Computed values

According to DFT (r2SCAN), a Ti6RuFe(100) slab in No. 139 (6.3 Å thin film) has a mean distance to the nearest neighbour of 2.565 Å, a distance between the film's outermost nuclei of 4.265 Å and a shortest distance between two atoms of 2.460 Å.
At the r2SCAN+rVV10 level, a two-dimensional structure of TiMnS4 in No. 10 (2L) shows a mean distance to the nearest neighbour of 2.360 Å, a height between the outermost atoms of 8.700 Å and a mean spacing of the layers of 5.900 Å.
According to DFT (r2SCAN), an Ir2Si(001) slab in No. 62 (15.3 Å thin film) has a mean distance to the nearest neighbour of 2.414 Å, a distance between the film's outermost nuclei of 13.86 Å and a shortest distance between two atoms of 2.348 Å.
At the DFT (r2SCAN) level, the (100) surface of Sc2Ni2Si in Immm (3.9 Å film) shows a mean distance to the nearest neighbour of 2.406 Å, a distance between the film's outermost nuclei of 2.209 Å and a shortest distance between two atoms of 2.256 Å.
At the DFT (r2SCAN) level, a Nb4Ru(110) slab in No. 12 (12.7 Å thin film) shows a mean distance to the nearest neighbour of 2.644 Å, a distance between the film's outermost nuclei of 11.50 Å and a shortest distance between two atoms of 2.554 Å.
At the hybrid DFT (HSE06) level, a RbAuSeS2(100) slab in No. 15 (9.1 Å thin film) shows a mean distance to the nearest neighbour of 2.479 Å and a shortest distance between two atoms of 2.212 Å.
At the DFT (r2SCAN) level, the (001) surface of Pd3Ag2S in P4132 (5.4 Å film) shows a mean distance to the nearest neighbour of 2.440 Å, a distance between the film's outermost nuclei of 4.054 Å and a shortest distance between two atoms of 2.271 Å.
According to DFT-PBEsol, a (0001) thin film of Ca2Mg4Zn (around 15 Å in thickness, indices relative to the ordered structure's axes, outermost Mg exchanged for Cd) has a mean distance to the nearest neighbour of 2.956 Å, a height between the outermost atoms of 12.51 Å and a distance from a replaced site to the nearest atom of the rest of the film of 3.014 Å.